Simulation summary

Compound  Symmetry  System  Functional  Remark  Result
Ru4Co  -  (0001) film, about 11 Å thick ({111} on the underlying cubic axes), with Ir for the outermost Ru  HISS  -  density of states within about 0.2 eV of the Fermi energy 0.474 states/eV per atom; spin polarization around the Fermi energy 4.64 %; maximum local spin moment 2.071 Bohr magnetons
TiSbSe4  C2/m, #12  -  rVV10  -  density of states within about 0.2 eV of the Fermi energy 0.499 states/eV per atom; Voigt–Reuss–Hill shear modulus 16.15 GPa; Young's modulus (Voigt–Reuss–Hill average) 42.43 GPa; ν (Hill average) 0.313
MnRuCoGa(110) surface  F-43m, #216  4.1 Å thick film  DFT-PBEsol  -  density of states within about 0.2 eV of the Fermi energy 1.130 states/eV per atom; spin polarization around the Fermi energy 46.04 %; maximum local spin moment 2.876 Bohr magnetons
MnNi2Cu(100) surface  I4/mmm, #139  5.4 Å thick film  DFT-r2SCAN  -  density of states within about 0.2 eV of the Fermi energy 0.534 states/eV per atom; spin polarization around the Fermi energy -38.86 %; maximum local spin moment 4.082 Bohr magnetons
NaReF6  Fm-3m  (001) surface, 4.2 Å film  DFT-r2SCAN  doubtful: the run may have ended in a false, metastable or unconverged electronic or spin state  density of states within about 0.2 eV of the Fermi energy 0.705 states/eV per atom
Ta4Ir  I4/m, #87  -  DFT-PBEsol  -  density of states within about 0.2 eV of the Fermi energy 0.590 states/eV per atom
Pd4Te  P-421c, #114  -  DFT-PBEsol  -  density of states within about 0.2 eV of the Fermi energy 0.402 states/eV per atom; Voigt–Reuss–Hill shear modulus 30.80 GPa; Young's modulus (Voigt–Reuss–Hill average) 86.71 GPa; single-crystal elastic constant C11 200.1 GPa; single-crystal elastic constant C12 130.3 GPa; single-crystal elastic constant C13 147.1 GPa
VSiTe  P4/nmm, #129  -  LDA (VWN)  -  density of states within about 0.2 eV of the Fermi energy 0.690 states/eV per atom
BaIn3Bi  -  film with its surfaces parallel to the (100) planes, ca. 7 Å thick  DFT-r2SCAN  doubtful  density of states within about 0.2 eV of the Fermi energy 0.444 states/eV per atom
V3Rh2Pt(110) surface  P4/mmm, #123  3.8 Å thick film  DFT-r2SCAN  -  density of states within about 0.2 eV of the Fermi energy 1.251 states/eV per atom
TiRhGe  P63/mmc  (11-20) surface, 8.6 Å film  DFT (LDA)  -  density of states within about 0.2 eV of the Fermi energy 0.867 states/eV per atom
PtCu6(001) surface  I4/mmm, #139  11.4 Å thick film  DFT-PBEsol  -  density of states within about 0.2 eV of the Fermi energy 0.351 states/eV per atom